r2SCAN with HSE06's shift predicts that amorphous In–Ge–Te (16 at.% In, 22 at.% Ge and 62 at.% Te) (remark: a learned potential made the glass) has a refractive index n at λ = 1550 nm of 4.201.
r2SCAN with HSE06's shift gives amorphous Ge29S40Te31 (remark: a learned potential made the glass) a refractive index n at λ = 1550 nm of 2.741.
r2SCAN with HSE06's shift gives amorphous Ge–Si–Se (17 at.% Ge, 24 at.% Si and 59 at.% Se) (remark: a learned potential made the glass) a refractive index n at λ = 1550 nm of 2.500.
r2SCAN with HSE06's shift predicts that amorphous In–Ge–Te (16 at.% In, 18 at.% Ge and 66 at.% Te) (remark: a learned potential made the glass) has a refractive index n at λ = 1550 nm of 4.217.
r2SCAN with HSE06's shift gives amorphous Ge–Te–Se–S (31 at.% Ge, 28 at.% Te, 22 at.% Se and 19 at.% S) (remark: a learned potential made the glass) a refractive index n at λ = 1550 nm of 3.027.
r2SCAN with HSE06's shift gives amorphous Ge–Si–Te (18 at.% Ge, 12 at.% Si and 70 at.% Te) (remark: a learned potential made the glass) a refractive index n at λ = 1550 nm of 3.870.
r2SCAN with HSE06's shift gives amorphous As–Sb–Te–Se (15 at.% As, 10 at.% Sb, 42 at.% Te and 33 at.% Se) (remark: a learned potential made the glass) a refractive index n at λ = 1550 nm of 3.994.
r2SCAN with HSE06's shift predicts that amorphous Ga30In10Te60 (remark: a learned potential made the glass) has a refractive index n at λ = 1550 nm of 3.543.
r2SCAN with HSE06's shift predicts that amorphous Ge–Si–Te–Se (40 at.% Ge, 13 at.% Si, 36 at.% Te and 11 at.% Se) (remark: a learned potential made the glass) has a refractive index n at λ = 1550 nm of 4.079.
r2SCAN with HSE06's shift predicts that amorphous Ag–As–Se (24 at.% Ag, 25 at.% As and 51 at.% Se) (remark: a learned potential made the glass) has a refractive index n at λ = 1550 nm of 3.586.
r2SCAN with HSE06's shift predicts that amorphous Sb37Ge29Te27Se7 (remark: a learned potential made the glass) has a refractive index n at λ = 1550 nm of 5.322.
r2SCAN with HSE06's shift predicts that amorphous Ga–Ge–Te–Se (14 at.% Ga, 29 at.% Ge, 17 at.% Te and 40 at.% Se) (remark: a learned potential made the glass) has a refractive index n at λ = 1550 nm of 3.192.
r2SCAN with HSE06's shift gives amorphous Sb43Te57 (remark: a learned potential made the glass) a refractive index n at λ = 1550 nm of 4.995.
r2SCAN with HSE06's shift gives amorphous As–Sb–Te (34 at.% As, 8 at.% Sb and 58 at.% Te) (remark: a learned potential made the glass) a refractive index n at λ = 1550 nm of 4.703.
r2SCAN with HSE06's shift gives amorphous Ge–Sb–Se (35 at.% Ge, 26 at.% Sb and 39 at.% Se) (remark: a learned potential made the glass) a refractive index n at λ = 1550 nm of 4.212.
r2SCAN with HSE06's shift predicts that amorphous InGeTe (atomic ratio In:Ge:Te = 20:50:30) (remark: a learned potential made the glass) has a refractive index n at λ = 1550 nm of 4.956.